First-principles data

We ran PET-MAD-S 1.6 (machine-learned potential) on Sr2ZnHg2Al in P-6m2, hexagonal (remark: doubtful: the cell and its end members may not have kept one structure) and found that its energy of mixing from Sr2Zn3Al and Sr2Hg3Al in the P-6m2 structure is -23.09 meV/atom.